DFT results

compound & symmetry & system & theory & remark & result & measured \\
\hline
LiPb2ReO6 & Fm-3m & - & GGA-PBEsol & - & electron effective mass m* 0.69 m0 & - \\
Co3 Cu2 Ni3 & No. 115 & - & GGA-PBEsol & - & volumetric mass density 9.372 g/cm^3; ⟨d$_{NN}$⟩ 2.460 Å; a-axis length 3.490 Å; unit-cell edge length c 6.984 Å; Cu-site bond length averaged over the 12 nearest neighbours 2.468 Å & - \\
Nb1 O6 Pb2 Zr1 & No. 99 & - & GGA-PBE & - & calculated E$_{gap}$ 0.00 eV & - \\
Au3 Bi1 Cu3 Sn5 & No. 156 & - & WC & - & near-Fermi-level density of states (DOS, window half-width ≈ 0.4 eV) 0.365 states/eV per atom & - \\
Al2 Ba1 O12 Pb3 Ta2 & No. 107 & - & GGA-PBEsol & - & frequency of the lowest Γ-point optical mode (negative values denote imaginary frequencies) 41.86 1/cm & - \\
Co1 Cu2 F14 Zr2 & No. 12 & - & r²SCAN & - & maximum spin magnetic moment on a single atom 2.820 Bohr magnetons & - \\
Al1 Sb1 & No. 119 & - & r²SCAN+D3(BJ) & - & near-Fermi-level density of states (DOS, window half-width ≈ 0.2 eV) 0.355 states/eV per atom; average electron speed at the Fermi level 12.38 10⁵ m/s & - \\
MoFe & Cmme & +1% uniaxial strain along [100] & GGA-PBEsol & - & magnetic moment per atom 1.05 μ_B/atom & - \\
C1 Li2 Se3 & No. 193 & - & GGA-PBE & - & volumetric mass density 3.792 g/cm^3; ⟨d$_{NN}$⟩ 2.177 Å; a-axis length 6.168 Å; unit-cell edge length c 6.985 Å; average Se-site bond length (first coordination sphere) 1.881 Å & - \\
B1 Eu2 F1 N2 & No. 62 & - & PBE+U & - & average volume per atom 17.5 Å3/atom & - \\
Al2 Co1 Ti1 & No. 225 & - & EAM (force field) & - & frequency of the lowest Γ-point optical mode (negative values denote imaginary frequencies) 139.6 1/cm & - \\
InGaSb2 & Cm & - & GGA-PBEsol & doubtful & average electron speed at the Fermi level 8.581 10⁵ m/s & - \\
GeSi3 & R3m & -1.5% biaxial strain in the (0001) plane & Tersoff (force field) & - & average volume per atom 20.2 Å3/atom & - \\
AgCd & Pm-3m & - & WC & - & near-Fermi-level density of states (DOS, window half-width ≈ 0.2 eV) 0.251 states/eV per atom; average electron speed at the Fermi level 15.54 10⁵ m/s & - \\
TiN & Fm-3m & on the lattice of HfN & GGA-PBE & - & near-Fermi-level density of states (DOS, window half-width ≈ 0.2 eV) 0.576 states/eV per atom; average electron speed at the Fermi level 5.533 10⁵ m/s & - \\
ordered HfS$_{0.4}$Se$_{1.6}$ & No. 164 & ordered P$\bar{3}$m1 structure with 20% unlike-atom pairs & WC & doubtful: it includes the strain energy of another functional's geometry & ΔE relative to the P3m1 configuration 0.062 meV/atom & - \\
ordered Ge$_{0.8}$Si$_{0.2}$ & No. 166 & - & GFN1-xTB (tight binding) & - & compression modulus 72 GPa & - \\
La2 O6 Sr1 Zr1 & No. 14 & keeping the BaLa$_2$ZrO$_6$ lattice & HSE06@PBE & - & calculated E$_{gap}$ 4.35 eV & - \\
C2 Sb1 Ta1 & No. 160 & - & PBE+D3(BJ) & - & volumetric mass density 7.489 g/cm^3; ⟨d$_{NN}$⟩ 2.093 Å; a-axis length 3.389 Å; unit-cell edge length c 21.85 Å; Ta-site bond length averaged over the 4 nearest neighbours 2.047 Å & - \\
ordered Ti$_{0.75}$Zr$_{0.25}$Si & No. 47 & (010) biaxial strain, ε = -0.8% & GGA-PBEsol & - & first-shell Si bond distance (max.) 2.921 Å; (010) out-of-plane strain 1.156 % & - \\
Cu2 Ni1 Ru1 & No. 123 & - & WC & - & near-Fermi-level density of states (DOS, window half-width ≈ 0.2 eV) 1.382 states/eV per atom; spin polarisation in the vicinity of the Fermi level -42.55 %; maximum spin magnetic moment on a single atom 0.703 Bohr magnetons & - \\
C4 Ta2 W1 Zr1 & No. 65 & (010) biaxial strain, ε = +3% & WC & - & average volume per atom 11.8 Å3/atom & - \\
Br6 Cs2 Ge1 Pb1 & No. 225 & - & GGA-PBE & - & calculated direct gap E$_g$,dir 0.873 eV & - \\
Cu1 In1 O1 & No. 67 & - & GGA-PBEsol & - & formation enthalpy -0.45 eV atom⁻¹ & - \\
C3 Ge1 Si3 Sn1 & No. 156 & +1% axial strain along [1$\bar{1}$00] at fixed cross-section & GGA-PBEsol & - & near-Fermi-level density of states (DOS, window half-width ≈ 0.2 eV) 0.161 states/eV per atom & - \\
Sn2GeSi & Cm & - & DFT-LDA & - & near-Fermi-level density of states (DOS, window half-width ≈ 0.4 eV) 0.068 states/eV per atom & - \\
magnetite (Fe$_3$O$_4$) & No. 227 & +2% strain applied along the [001] axis & SevenNet-l3i5 (machine-learned potential) & - & strain energy 1.447 meV/atom; stress along the uniaxial loading direction (positive for tension) 2.089 GPa & - \\
chalcopyrite MgSiN$_2$ & - & +1% strain applied along the [001] axis & revPBE & - & calculated E$_{gap}$ 3.46 eV & unstrained MgSiN2 (Pna21): band gap = 5.6 eV (X-ray emission and absorption) \\
As2 Ga3 P1 & No. 119 & - & GGA-PBEsol & - & calculated direct gap E$_g$,dir 0.843 eV & - \\
Na1 P1 Sn1 & No. 186 & (10$\bar{1}$0) biaxial strain, ε = +3% & AM05 & - & electron effective mass m* 0.27 m0 & - \\
Cu1 Ga1 S2 & No. 166 & - & GGA-PBEsol & - & formation enthalpy -0.39 eV atom⁻¹ & - \\
Cd1 Cu1 O2 & No. 11 & - & PBE+D3(BJ) & - & near-Fermi-level density of states (DOS, window half-width ≈ 0.2 eV) 0.194 states/eV per atom & - \\